* HfGeZrTiO₈ (space group Pm): vdW-DF-C09 calculated band gap 1.83 eV
* SiGe₂ (space group C222₁): PBE calculated band gap 0.74 eV